Calculated properties

* Fe₁₂Mn₃Ni (space group Pm3̄m): SOGGA net magnetic moment μ 1.8 Bohr magnetons per atom
* Nb₂CrMn₃Ni₆ (space group C2/m), on the lattice of Nb2CrMn3Ru6: HSE06 net magnetic moment μ 1.8 Bohr magnetons per atom
* CrRh4NiAl2 (space group P4/mmm): r²SCAN net magnetic moment μ 0.6 Bohr magnetons per atom
* CoPd3 (space group Pmmn), spins up-up-down-down: r2SCAN-L net magnetic moment μ 0.0 Bohr magnetons per atom [observed: CoPd3 (phase not stated): saturation moment per atom 0.84 μB]
* double perovskite Sr₂NiWO₆ (space group I4/m), +2% uniaxial strain along [001], other dimensions held: r²SCAN net magnetic moment μ 0.2 Bohr magnetons per atom
* CrOCl, atomically thin sheet, -0.5% uniaxial strain in its plane, at right angles to a shortest lattice vector: r²SCAN net magnetic moment μ 1.0 Bohr magnetons per atom
* chi-WCo₃, -1.2% biaxial strain in the (0001) plane: HSE06 net magnetic moment μ 0.6 Bohr magnetons per atom
* MoCo4Ga3 (space group I4/mmm): PBEsol net magnetic moment μ 0.4 Bohr magnetons per atom
* CuCrO₂ (space group P6₃/mmc), spins up-up-down-down: LDA+U net magnetic moment μ 0.0 Bohr magnetons per atom
* Mn7CuO8 (space group P4/mmm): HISS (remark: not the ground state) net magnetic moment μ 2.2 Bohr magnetons per atom
* MnCoTiSi₂ (space group I4̄m2): LDA net magnetic moment μ 0.4 Bohr magnetons per atom
* CsVCl₃ (space group P6₃/mmc): LDA net magnetic moment μ 0.5 Bohr magnetons per atom
* TiAg (space group Fd3̄m): SCAN net magnetic moment μ 0.9 Bohr magnetons per atom
* Co₅Al (space group P4/mmm): HISS net magnetic moment μ 1.4 Bohr magnetons per atom
* Ti₂Co₃Ni₂Al₃ (space group P4mm), +4.5% uniaxial strain along [100]: r²SCAN net magnetic moment μ 0.3 Bohr magnetons per atom
* Pt2PdNi4 (space group R3m), spins ferromagnetic: r²SCAN net magnetic moment μ 0.6 Bohr magnetons per atom
* SrBiFeNbO6 (space group R3), -1.5% biaxial strain in the (0001) plane: mBEEF net magnetic moment μ 0.4 Bohr magnetons per atom
* RhNiAl (space group P3m1): vdW-DF-cx (remark: doubtful) net magnetic moment μ 0.1 Bohr magnetons per atom
* MoFe3 (space group P63/mmc): PBEsol net magnetic moment μ 0.3 Bohr magnetons per atom
* CrAl4 (space group I4/m), spins ferromagnetic: HSE06 net magnetic moment μ 0.1 Bohr magnetons per atom
* HTT La₂NiO₄: PBEsol+U net magnetic moment μ 0.0 Bohr magnetons per atom
* VNbSe₂Te₂ (space group P6̄m2): rev-vdW-DF2 net magnetic moment μ 0.2 Bohr magnetons per atom
* RuCoCuAl (space group P4mm): HSE12s (remark: doubtful: the run may have ended in a false, metastable or unconverged electronic or spin state) net magnetic moment μ 0.7 Bohr magnetons per atom
* SrCo6As2 (space group P4/mmm): PBEsol net magnetic moment μ 0.8 Bohr magnetons per atom
* Fe₂P₂N₃Br₃ (space group P1): PBEsol+SOC net magnetic moment μ 0.0 Bohr magnetons per atom
* CuTa₂O₆ (space group P4̄2₁m): PBEsol+SOC net magnetic moment μ 0.1 Bohr magnetons per atom
* VSn₃S₂Se₆ (space group P2/m): rev-vdW-DF2 net magnetic moment μ 0.1 Bohr magnetons per atom
* WMnFeZn (space group F4̄3m), on the lattice of WMnFeAl: AM05 net magnetic moment μ 0.2 Bohr magnetons per atom
* Co₅AlCu (space group I4mm), +1.6% biaxial strain in the (001) plane: HSE06 (remark: doubtful: the cell isn't fully relaxed) net magnetic moment μ 1.3 Bohr magnetons per atom
* Sb4MnSe8 (space group R-3m), +2.4% biaxial strain in the (0001) plane, other dimensions held: MS0 net magnetic moment μ 0.3 Bohr magnetons per atom
* MoMnCu₆ (space group P6̄m2), on the lattice of MoMnCo6: r²SCAN net magnetic moment μ 0.5 Bohr magnetons per atom
* Mg₄Rh₂CoAu (space group R3̄m): r²SCAN net magnetic moment μ 0.1 Bohr magnetons per atom